Computed values

Formula; Symmetry; measured; Theory; Remark; Result
Ca₂Pd₄Sn₃Sb; P4̄m2, #115; -; DFT-r2SCAN; -; N(EF) with SOC 0.42 per eV per atom
K3P11; Pbcn; -; r²SCAN+rVV10; -; "me* along a 1.1 m₀; electron effective mass along b 1.3 m₀; electron effective mass along the c axis 1.5 m₀"
Lu₂NiGeO₆; R3̄, #148; -; r²SCAN+U shifted to the HSE06 gap; -; "threshold energy for direct absorption of 1 per micrometer 5.54 eV; calculated absorption onset relative to the band gap 0.33 eV; threshold energy for direct absorption of 10 per micrometer 6.30 eV; absorption coefficient at 589 nm from direct transitions 0.00 per μm; η_max of an ideal 0.5 μm thick solar cell (direct transitions only) 0.0 %"
Cm6WO12; R-3; -; DFT-r2SCAN; -; electron band mass 7.70 m₀
AcMnIO₆; P312, #149; -; DFT-r2SCAN; -; mean atomic volume 14.7 Å3/atom
SrSnS₃; R3̄, #148; -; r²SCAN+rVV10; -; "EFG tensor eigenvalue Vzz for Sr 0.86 ×10²¹ V/m²; Sr quadrupolar asymmetry parameter ηQ 0.00; magnitude of the Sr quadrupole coupling constant 6.35 MHz; highest pure quadrupole resonance frequency of strontium 1.06 MHz; EFG tensor eigenvalue Vzz for Sn -0.55 ×10²¹ V/m²; Sn quadrupolar asymmetry parameter ηQ 0.00"
lithium formate monohydrate (CH₃LiO₃); Pna2₁, #33; -; r²SCAN+rVV10; -; "band gap pressure coefficient -45.5 meV/GPa; calculated hydrostatic deformation potential of the gap (dE_g/dlnV) 0.98 eV; calculated slope of the minimum direct gap vs. ln(V/V0) 0.74 eV; bulk modulus 21.6 GPa"
LiHfCoSn; F4̄3m, #216; -; DFT-r2SCAN; -; "Hf 5d orbital occupancy per atom 3.3; Hf 5d-band center vs. VBM (occupied states) -1.85 eV; Co 3d orbital occupancy per atom 8.0; Co 3d-band center vs. VBM (occupied states) -1.17 eV; Sn 5s orbital occupancy per atom 1.2; Sn 5s-band center vs. VBM (occupied states) -8.10 eV"
indium niobate (InNbO₄); Cmmm, #65; InNbO4 (wolframite, P2/c): bulk modulus = 179 GPa; DFT-r2SCAN; -; "shear modulus 82.9 GPa; E 218 GPa; Poisson ratio (ν) 0.31; density ρ 6.09 g/cm^3; bulk modulus 183 GPa; elastic anisotropy index Aᵁ 2.7"
Y₂RhIr₃Si₄; P4̄m2, #115; -; DFT-r2SCAN; -; "Y 4d partial density of states at the Fermi level per eV per Y atom 0.59; Rh 4d partial density of states at the Fermi level per eV per Rh atom 0.33; Ir 5d partial density of states at the Fermi level per eV per Ir atom 0.31; Si 3p partial density of states at the Fermi level per eV per Si atom 0.20"
Sr₂CoCmO₆; P1̄, #2; -; DFT-HSE06; -; calculated Eg 1.22 eV
AgAu₆Zn₂; C2/m, #12; -; DFT-r2SCAN; -; "400–700 nm absorption cross section per volume of a sphere in water in the small-particle limit 29 μm²/μm³; 700–1350 nm absorption cross section per volume of a sphere in water in the small-particle limit 1.3 μm²/μm³"
ordered Ta₁.₅Nb₀.₅Mn; P4/mmm, #123; -; DFT-r2SCAN; -; "reflectance at 450 nm 56 %; reflectance at 550 nm 57 %; reflectance at 633 nm 57 %; reflectance at 650 nm 58 %"
PbHgO; P4/nmm; -; r²SCAN+rVV10; -; Fermi-level density of states 0.047 per eV per atom
C14H14Mn2N2O16P2; P-1; -; r²SCAN+rVV10; -; "bulk-to-shear modulus ratio 3.00; vl 4.99 km s⁻¹; transverse sound velocity 2.40 km s⁻¹; average speed of sound 2.70 km s⁻¹; TD 376 K; lower limit of lattice thermal conductivity 1.2 W/(m K)"
Tm₂Fe₂Si₂C; C2/m, #12; -; DFT-r2SCAN; -; centroid of the occupied C 2p PDOS (EF = 0) -3.92 eV
Pd3Ag5; Cmmm; -; DFT-r2SCAN; -; mean atomic volume 16.3 Å3/atom
VPd3Au2; Cmmm; -; DFT-r2SCAN; -; ΔEf -0.21 eV atom⁻¹
Rb₅LiNiSi₂O₈; C2/c, #15; -; r²SCAN+U; -; "EFG tensor eigenvalue Vzz for Li 0.147 ×10²¹ V/m²; Li quadrupolar asymmetry parameter ηQ 0.26; magnitude of the Li quadrupole coupling constant 0.142 MHz; highest pure quadrupole resonance frequency of lithium 0.072 MHz; EFG tensor eigenvalue Vzz for Ni -23.8 ×10²¹ V/m²; Ni quadrupolar asymmetry parameter ηQ 0.05"
ZnRuTeO6; P42nm; -; DFT-r2SCAN; -; electron band mass 3.80 m₀
La₃RhNTe; P2₁/m, #11; -; r²SCAN+rVV10; -; "real part of the dielectric function at 633 nm 10; absorptive part ε2 of the complex permittivity for 633 nm light 6.9"
Cs₃NdCl₆; Pbcm, #57; -; r²SCAN+rVV10; 4f levels left out; "energy above the convex hull 7 meV/atom; density ρ 3.54 g/cm^3"
Na2AgCeCl8; P-1; -; r²SCAN+rVV10; -; "electron effective mass mn* (density of states) 14 m₀; 300 K effective density of conduction-band states NC 1.3e+21 per cm³; splitting between the lowest CB and the next like-spin CB 0.15 eV; valence-band hole effective mass 14 m₀; mh* (DOS) 9.8 m₀; NV (300 K) 7.7e+20 per cm³"
Sr2Pd4GeAs3; P-4m2; -; DFT-r2SCAN; -; "unscreened intraband plasma energy 4.36 eV; minimum unscreened plasma energy over polarizations 3.57 eV; lowest plasmon energy ħω_pl 13.83 eV; plasmonic FOM (−Re ε/Im ε) at 633 nm 0.96; solar absorptance of an opaque sample 38 %; daylight transmittance of a 10 nm film 50 %"